With rev-vdW-DF2, we obtain for the band of the up-and-down vibration of H bonded to three Mo (mixed with the in-plane vibration of H bonded to three Mo; one mode per cell) at the reacting site after the step OMe* → H2C=O* + H* (earlier: OMe is adsorbed alone) on bare molybdenum (110) substrate (1.1 nm² surface cell) (remark: such values missed their lab check in r2SCAN+rVV10; the product may have lower forms) a harmonic vibrational frequency of 1118 cm⁻¹. Calculations on a slab model of the orthorhombic Pca21 HfO2 (101) surface (free-standing, 8 cation layers) (polar along c, added OH⁻/H⁺ ion pairs at 1 per 36 Å² cell, anion on the positive face and cation on the negative) with PBEsol on r2SCAN+rVV10 geometries (remark: not checked against measurements; the bare film is only metastable) yield an energy of reaction of the pristine film with H2O, per charge pair formed on its faces (negative if exothermic) of -3.276 eV.